DFT results

Compound  Space group  Case  Functional  Remark  Result
Si-terminated HfSi(210) slab (bulk axes b < c < a) with adsorbed cyclic C(CH3)CH2CH2CHCH  -  -  optB88-vdW//rev-vdW-DF2  the same calculation in rev-vdW-DF2 missed its lab check  reaction energy of formation from gaseous CH4 and gaseous H2 4.95 eV
gas-phase dissociative electron attachment e⁻ + Hdmae → CH2NMe2 + CH2OH⁻  -  parent molecule: 2-dimethylaminoethanol  r2SCAN-D4//ωB97X-D3(BJ)  not checked against measurements  thermochemical onset at 0 K 3.45 eV
reaction Ru(dmbd)(CO)* → Ru(dmbd)* + CO* on Ru(0001)  -  dmbd: 2,3-dimethylbutadiene  non-spin-polarized r2SCAN+rVV10//rev-vdW-DF2 in VASP  the same calculation in rev-vdW-DF2 missed its lab check; these minima needn't be the lowest  activation barrier of the forward step, referenced to the local minimum just before the saddle point 0.078 eV; reverse reaction barrier, E_b,rev, from the minimum reached by downhill relaxation from the TS to the product side 0.004 eV
dried amorphous SiO2 surface with strained, exposed Si and a free OH density of 1.4 nm⁻²  -  C atom (in C4F6; bonded to 2 C and F) of reacted hexafluorobutadiene (inserted into a surface Si-O bond), adsorbate coverage of 0.69 per nm²  HSE06 ΔSCF on r2SCAN+rVV10 geometries  not checked against measurements; one small patch, and a learned potential made the glass; the surface is metastable, as it has a lower form; other products may be lower  core-level C 1s binding-energy shift (relative to C bonded to 2 C and F in gaseous C4F6) -0.82 eV
IGZO  P2/m  Ag-for-Ga substitution, ordered cations, spin moment of 1 μB in the +1 charge state and 0 μB in the 0 charge state  HISS  -  mass-weighted displacement ΔQ between charge states +1 and 0 4.85 amu^½ Å; maximum displacement of any atom between the q = +1 and q = 0 geometries 0.29 angstrom
BaAl2Si2  Pnma  r2SCAN structure, axes b < a < c  HSE06 + Boltzmann transport with a constant mean free path  the same calculation in r2SCAN missed its lab check; its Fermi surface is small, so slight doping could change this greatly; the mean Hall coefficient's sign depends on the scattering that is assumed; so anisotropic that a polycrystal's value can lie far from the mean  low-field Hall coefficient R_0 for H ∥ a at T = 295 K 242 ×10⁻¹⁰ m³/C; ordinary R_H (B ∥ b, B → 0, 295 K) 28.0 ×10⁻¹⁰ m³/C; ordinary weak-field Hall coefficient at 295 K with the field along the c axis (negative for electron-like carriers) -116 ×10⁻¹⁰ m³/C; orientationally averaged weak-field ordinary Hall coefficient at 295 K 51.3 ×10⁻¹⁰ m³/C
β-Si3N4 (0001) facet functionalized with NH2 at 6.0/nm² and NH at 6.0/nm²  -  surface N atom (bonded to 2 H and Si, and to Hf of the adsorbate; donating an H bond to N; level with the adsorbate-free surface's top heavy atom; one of 3 alike) beside the adsorbed product of the step N-H* + HfCl4 → N-HfCl3* + HCl, adsorbate coverage of 0.67 per nm²  r2SCAN+rVV10  the product may have lower forms  interatomic distance between bonded N and H atoms 1.01 angstrom; interatomic distance between bonded N and Si atoms 1.74 angstrom; nitrogen–hafnium bond distance to the adsorbate 2.42 angstrom; H···N hydrogen-bond length (as donor) 2.26 angstrom
unsupported (110) nanosheet comprising 8 cationic layers of orthorhombic Pca21-HfO2  -  c-axis polarization, 5 H2O added to each side of the slab, in-plane cell area 36 Å²  r2SCAN+rVV10  not checked against measurements; some molecules are loosely bound and turn easily; sensitive to the arrangement of H  ⟨M–O⟩ bond length of 3-coordinated O at the lower-vacuum-level termination 2.08 angstrom; ⟨q_Bader⟩ of O bound to 3 cations at the lower-E_vac surface -1.31 e; average cation–OH bond length for OH coordinated to 1 cation on the lower-vacuum-level face 2.12 angstrom; mean QTAIM charge of OH bonded to 1 cation at the surface with the lower vacuum energy level -0.68 e; mean bond length of OH with 2 nearest-neighbour cations at the face of lower vacuum energy 2.17 angstrom; mean Bader charge on OH coordinated to 2 cations on the lower-vacuum-level side -0.69 e